Calculated properties

At the r2SCAN+rVV10 level, Ag adatom on a free-standing 1T-HfSe2 monolayer containing a single top-layer Se vacancy (landing site for approach from below) (remark: the spin state depends on the k-mesh) shows a Hirshfeld moment on Ag of 0.00 μ_B and a total magnetic moment of 1 μ_B.

At the r2SCAN+rVV10 level, one Ag atom on free-standing graphene with a single C vacancy, at 4% biaxial tension (where it lands) (remark: the spin state depends on the k-mesh) shows a Hirshfeld moment on Ag of 0.17 μ_B and a total magnetic moment of 1 μ_B.